Calculated properties

Within MACE-MPA-0+D3(BJ) (machine-learned potential), orthorhombic Sn2ZnO3 in Pmn21 is found to have a lowest Γ-point phonon frequency excluding acoustic modes (imaginary reported as negative) of 21.91 cm⁻¹.

tetragonal Co2Ni in I41/amd was studied in PBEsol, where its lowest Γ-point phonon frequency excluding acoustic modes (imaginary reported as negative) equals 125.9 cm⁻¹.

monoclinic HfZrSeTe3 in Cm was studied in rVV10, where its lowest Γ-point phonon frequency excluding acoustic modes (imaginary reported as negative) equals 57.94 cm⁻¹.

Within PBEsol, tetragonal Mg4Rh5Ge in P4/mmm is found to have a lowest Γ-point phonon frequency excluding acoustic modes (imaginary reported as negative) of 60.45 cm⁻¹.